DFT-r2SCAN run on Ca2RuSi2 (C2/m) finished: average Bader volume per Ca atom = 14.4 Å³, average Bader volume per Ru atom = 24.0 Å³, average Bader volume per Si atom = 25.5 Å³
DFT-r2SCAN run on HgGeTeO6 (P312) finished: average Bader volume per Hg atom = 18.0 Å³, average Bader volume per Ge atom = 6.1 Å³, average Bader volume per Te atom = 8.6 Å³, average Bader volume per O atom = 13.1 Å³
r2SCAN+rVV10 run on CaAgIn2Br5 (Cmc21) finished: average Bader volume per Ag atom = 22.6 Å³, average Bader volume per Ca atom = 13.8 Å³, average Bader volume per In atom = 30.0 Å³, average Bader volume per Br atom = 35.9 Å³
DFT-r2SCAN run on PmHTe (P-6m2) finished: average Bader volume per Pm atom = 18.7 Å³, average Bader volume per H atom = 8.8 Å³, average Bader volume per Te atom = 35.9 Å³
DFT-r2SCAN run on Ba2TiGe2O8 (P4bm) finished: average Bader volume per Ba atom = 25.5 Å³, average Bader volume per Ti atom = 7.9 Å³, average Bader volume per Ge atom = 8.4 Å³, average Bader volume per O atom = 16.3 Å³
DFT-r2SCAN run on Ba4ZrTi3O12 (I4mm) finished: average Bader volume per Ba atom = 20.9 Å³, average Bader volume per Zr atom = 9.8 Å³, average Bader volume per Ti atom = 7.1 Å³, average Bader volume per O atom = 12.7 Å³
DFT-r2SCAN run on Sr16Cu8O16(BO3)(CO3)7 (P1) finished: average Bader volume per Sr atom = 16.2 Å³, average Bader volume per Cu atom = 10.1 Å³, average Bader volume per B atom = 1.5 Å³, average Bader volume per C atom = 2.7 Å³, average Bader volume per O atom = 13.5 Å³
r2SCAN+rVV10 run on Ag2MnP2S6 (C2/c) finished: average Bader volume per Ag atom = 21.1 Å³, average Bader volume per Mn atom = 11.9 Å³, average Bader volume per P atom = 11.3 Å³, average Bader volume per S atom = 25.0 Å³
DFT-r2SCAN run on FeZn (Pmma) finished: average Bader volume per Fe atom = 12.4 Å³, average Bader volume per Zn atom = 12.8 Å³
r2SCAN+rVV10 run on Y2Bi (I4/mmm) finished: average Bader volume per Y atom = 21.6 Å³, average Bader volume per Bi atom = 44.9 Å³
DFT-r2SCAN run on Ni4ZnSn (C2/m) finished: average Bader volume per Ni atom = 11.9 Å³, average Bader volume per Zn atom = 11.2 Å³, average Bader volume per Sn atom = 15.4 Å³
DFT-r2SCAN run on RuRhPt2 (Cm) finished: average Bader volume per Ru atom = 13.2 Å³, average Bader volume per Rh atom = 13.4 Å³, average Bader volume per Pt atom = 15.5 Å³